{"compound": "C2Si", "space_group": "No. 156", "system": "(11-20)-oriented surface, 7.3 Å thick film", "method": "DFT (PBEsol)", "specific surface energy [J m⁻²]": 2.32}
{"compound": "YLuAsBi", "space_group": "No. 160", "system": "(11-20)-oriented surface, 4.2 Å thick film", "method": "DFT (PBEsol)", "remark": "doubtful: it includes the strain energy of another functional's geometry", "specific surface energy [J m⁻²]": 0.98}
{"compound": "BiSeI", "space_group": "No. 62", "system": "(010)-oriented surface, 8.5 Å thick film", "method": "DFT (PBEsol)", "specific surface energy [J m⁻²]": 0.31}
{"compound": "AgP2", "space_group": "P21/c", "system": "(001) surface, 3.6 Å film", "method": "MACE-MPA-0+D3(BJ) (machine-learned potential)", "specific surface energy [J m⁻²]": 1.01}
{"compound": "RuPt", "space_group": "No. 31", "system": "(100)-oriented surface, 8.2 Å thick film", "method": "r2SCAN meta-GGA", "specific surface energy [J m⁻²]": 2.63}
{"compound": "HfZr2CN2", "space_group": "No. 107", "system": "(110)-oriented surface, 9.2 Å thick film", "method": "DFT-LDA", "remark": "doubtful: it includes the strain energy of another functional's geometry", "specific surface energy [J m⁻²]": 1.90}
{"compound": "ZrPtGe2", "space_group": "No. 31", "system": "(100)-oriented surface, 4.1 Å thick film", "method": "PET-MAD-S 1.6 (machine-learned potential)", "specific surface energy [J m⁻²]": 1.24}
{"compound": "wurtzite CdS", "space_group": "P63mc", "system": "(11-20) surface, 4.2 Å film", "method": "SevenNet-l3i5+D3(BJ) (machine-learned potential)", "specific surface energy [J m⁻²]": 0.45}
{"compound": "α-WO3", "space_group": "No. 130", "system": "(100)-oriented surface, 13.4 Å thick film", "method": "PET-OMAD-S (machine-learned potential)", "specific surface energy [J m⁻²]": 0.90}
{"compound": "MgZn2S2Se", "space_group": "P3m1", "system": "(11-20) surface, 5.9 Å film", "method": "DFT (PBEsol)", "specific surface energy [J m⁻²]": 0.53}
{"compound": "ScInN2", "space_group": "No. 12", "system": "(100)-oriented surface, 6.9 Å thick film", "method": "DFT (PBEsol)", "specific surface energy [J m⁻²]": 1.03}
{"compound": "NbVO5", "space_group": "No. 8", "system": "(010)-oriented surface, 3.7 Å thick film", "method": "MACE-MPA-0 (machine-learned potential)", "specific surface energy [J m⁻²]": 0.48}
{"compound": "GaAlO3", "space_group": "R-3", "system": "(11-20) surface, 7.3 Å film", "method": "DFT-LDA", "remark": "doubtful: it includes the strain energy of another functional's geometry", "specific surface energy [J m⁻²]": 2.04}
{"compound": "MoPt2-type VPt2", "system": "(001)-oriented surface, 12.6 Å thick film", "method": "PET-OMat-S (machine-learned potential)", "specific surface energy [J m⁻²]": 2.05}
{"compound": "FeSeS", "space_group": "No. 31", "system": "(100)-oriented surface, 6.9 Å thick film", "method": "DFT (PBE)", "remark": "doubtful: it includes the strain energy of another functional's geometry", "specific surface energy [J m⁻²]": 1.20}
{"compound": "CdO", "space_group": "Fm-3m", "system": "(110) surface, 5.1 Å film", "method": "SevenNet-l3i5 (machine-learned potential)", "specific surface energy [J m⁻²]": 1.24, "measured": "CdO (Fm-3m): mean surface energy 0.5 J/m² (rough surface enthalpy from heat of dissolution of powder, heat of solution calorimetry)"}